First-principles data

crystal; system; theory; remark; result
thermal atomic layer deposition of CoSi2 by sequential exposure of the Si-terminated CoSi2(111) surface to Co(Me-amd)2 and SiH4; doses: 10 Pa for 2 s then 100 Pa for 10 s, with 5 s purges, Me-amd: N,N'-dimethylacetamidinate; a mean-field microkinetic model on r²SCAN+rVV10//rev-vdW-DF2 (worse than guessing on published processes); "this model missed its lab check; growth from the precursor alone may be false; the precursor already loosens a ligand as it lands; the model has no sink for the precursor's carbon, so any that stays limits growth; the precursor may be bound too weakly, as this method favours another spin; unlimited, CVD-like growth from an endless supply of gas, with solid C favoured; the amount may depend on the film's assumed reach"; "net growth per cycle (GPC) of Co at 300 °C 120 atoms/nm²; net growth per cycle (GPC) of Si at 300 °C 240 atoms/nm²"
otherwise clean Ge (001)-2×1 surface with +1.5% in-plane lattice strain; "reaction SiH2* → SiH* + H* (decomposition of an adsorbed fragment; the group's H moves to a surface Ge atom that is two bonds from its site) bridging the two atoms of one dimer (Ge and Ge), periodic surface cell, 2.64 nm²"; r²SCAN+rVV10; this method missed its lab check on barriers; "activation energy 1.39 eV; reverse barrier height Eb,rev 1.07 eV"
third intermediate in the aqueous cleavage of the Si-N bond of Si(SiH3)(NH2)2-NHSiH3 (a cluster model of silicon-rich nitride) by HF with H3O⁺; "3 further explicit waters, etchant at 1 mol/L, its parts already together, associative path; at this point: adduct"; ωB97M-V/SMD//B3LYP-D4; -; "Wiberg bond index (WBI) for the Si-N bond to the departing group 0.62; IAO charge on the central Si atom 1.46 e; charge of the departing N atom in the intrinsic atomic orbital basis -1.15 e"
a regular O atom near the interface of amorphous Al2O3 on amorphous InGa3Zn2O8; 0.8 Å into the amorphous InGa3Zn2O8 from interface 2, total charge +1, reaction: O-H → H on another O, sought towards the channel's middle; HISS; "one path at one site in one model; an end point may not be fully relaxed; the path dips below its start; the reactants have a lower arrangement; not checked against measurements"; energy change of the reaction (products minus reactants) -0.35 eV
the gas-phase dissociative electron attachment e⁻ + aniline → C6H6N⁻ (SMILES [NH]c1ccccc1) + H; -; ωB97M-V//ωB97X-D3(BJ); not checked against measurements; reaction threshold energy from thermochemistry at 0 K 2.33 eV
clean Mo(110); "reaction MoO2Cl2 → MoO2Cl2* (between the inhibitors) at a full inhibitor layer of C6H6 (bound by C6H6 → C6H5* + ½ H2; 2.6 per nm²), simulation cell cross-section 1.54 nm²"; optB88-vdW//r²SCAN+rVV10; "not checked against measurements; the inhibitors move aside, over an unknown barrier"; reaction energy with the products still adsorbed, referenced to the separated reactants -1.89 eV
hydroxylated monoclinic HfO2 (-111) facet with 2.3 terminal OH and 2.3 μ-OH groups per nm²; "Ru atom (in C7H9Ru; bonded to 5 C, and to 3 O and Hf of the surface) of the adsorbed product of the step O-H* + Ru(EtCp)2 → O-Ru(EtCp)* + EtCpH, surface coverage 0.76 nm⁻²"; r²SCAN ΔSCF on r²SCAN+rVV10 geometries; "its lab check passed, but had no case like this; its calibration, in a metal, may not carry over; the product may have lower forms; less sure for a transition metal in a compound"; Ru 3d5/2 binding energy (referenced to the vacuum level of the adsorbate-free surface, calibrated to one measured line) 285.78 eV
an adlayer of SiH on Si-terminated TiSi(210) (axes b < c < a); 0.97 nm² cell; rev-vdW-DF2; at best metastable in rev-vdW-DF2; "surface work function at 16.4 adsorbates/nm² 4.87 eV; layer-averaged Bader charge of the adsorbates at a surface density of 16.4 nm⁻² -0.18 e"
initially bare bixbyite In2O3(111) surface at an adsorbed HCl coverage of 10.1 nm⁻²; reaction HCl(g) → HCl(surface, split or whole), 1.78 nm^2 surface supercell; RPBE//r²SCAN+rVV10; "not checked against measurements; a rebuilt layer, which a real surface needn't reach"; "average reaction energy from zero to this coverage -0.78 eV; mean differential reaction energy over the coverage step from 6.8 per nm² to this coverage -0.40 eV"
the gas-phase reaction CHCNH2 → CHCNH + H; -; a collision-limit estimate on PBE0-D3(BJ) with Lindemann falloff; not checked against measurements; log10 of an upper bound on the rate constant in s⁻¹ at 300 °C, in 100 Pa of N2 -15.9
β-Si3N4(0001) bearing 6.0 NH2 groups and 6.0 NH groups per nm²; reaction N-H* + SiHCl3 → N-SiHCl2* + HCl (first ligand exchange), periodic surface cell, 1.50 nm²; r²SCAN+rVV10; "this method missed its lab check on barriers; a lower path may exist"; "apparent activation energy (TS relative to the separated reactants) -0.25 eV; reverse barrier from the adsorbed products 0.55 eV"
amorphous SiO2 with 4.1 OH groups/nm²; "N atom (in a molecule with no bond to the surface; bonded to 2 C and Si) of intact adsorbed SiH(NMe2)3, surface coverage 0.69 nm⁻²"; r²SCAN ΔSCF on r²SCAN+rVV10 geometries; "its lab check passed, but had no case like this; one small patch, and a learned potential made the glass; the surface is metastable, as it has a lower form"; N 1s binding energy (referenced to the vacuum level of the adsorbate-free surface, calibrated to one measured line) 403.99 eV